Computed values

According to transition-state theory on rev-vdW-DF2//r2SCAN+rVV10, the reaction O-H* + AlMe3 → O-AlMe2* + CH4 (AlMe3 = trimethylaluminium) on methylated a-SiO₂ representing SiOCH, with surface densities of 2.8 nm⁻² for Si-CH₃ and 1.4 nm⁻² for OH (in-plane cell area 1.45 nm², pressure of the gas 10 Pa) (remark: this method missed its lab check on sticking probabilities; one patch of a glass that a learned potential made; the slab may have a lower form) has a common logarithm of the net per-site reaction rate in s⁻¹ at 150 °C, competition from other reactions ignored of 4.4, a common logarithm of the net per-site reaction rate in s⁻¹ at 250 °C, competition from other reactions ignored of 3.8, a common logarithm of the net per-site reaction rate in s⁻¹ at 350 °C, competition from other reactions ignored of 3.2 and a common logarithm of the net per-site reaction rate in s⁻¹ at 450 °C, competition from other reactions ignored of 2.6.